- Hf1 N2 Nb1 Zr1 (space group R3m): HSE06 formation enthalpy -1.42 eV/atom